Ca4N2ClF in R-3m was studied in r2SCAN meta-GGA, where its theoretical minimum direct band gap equals 2.70 eV.
Within r2SCAN meta-GGA, Co6Ga5Ge in Cmmm is found to have a Drude plasma frequency of 4.24 eV, a root-mean-square Fermi velocity of 5.66 ×10⁵ m/s, a figure of merit ρ_0λ of 16.5 ×10⁻¹⁶ Ω m², a lowest plasma frequency ω_p of 3.87 eV, a largest intraband plasma frequency of 4.84 eV and a ρλ product along the best axis of 12.5 ×10⁻¹⁶ Ω m².
Within r2SCAN meta-GGA, ScZn11Ge (scandium zinc germanide) in No. 12 is found to have a theoretical bandgap energy of 0.0 eV.
Within r2SCAN+rVV10, Fr2ZnTiS4 in Fddd is found to have an average Bader charge of Fr of 0.84 e, an average Bader charge of Zn of 0.87 e, an average Bader charge of Ti of 1.77 e and an average Bader charge of S of -1.08 e.